First-principles data

Compound & System & Functional & Remark & Result \\
\hline
Si(100)-(2×1), with one Cl on each dimer atom & one impact of a neutral 25 eV Cl atom, incident along the normal, on a line that passes 1.91 Å from Si 1.2 Å below the top and 0.14 Å from Si 2.5 Å below the top, slab at 0 K, at the moment of the greatest force on the projectile & r2SCAN molecular dynamics & one trajectory, not a mean & force F exerted on the projectile 43.6 eV/Å; projectile–Si nearest-neighbor distance 1.49 Å; E$_{kin}$,proj 6.16 eV \\
monolayer WSe$_2$ & one impact of a neutral 15 eV Ar atom, impinging along the normal 0.1 Å from the top atom (Se), path 0.10 Å from Se at the top and 1.81 Å from W sunk 1.7 Å below the top, 0 K substrate, snapshot at maximum force on the projectile & r2SCAN molecular dynamics & one trajectory, not a mean & force F exerted on the projectile 27.0 eV/Å; projectile–Se nearest-neighbor distance 1.75 Å; vertical distance of the projectile below the host's top atom (negative above it) -1.62 Å; E$_{kin}$,proj 2.34 eV \\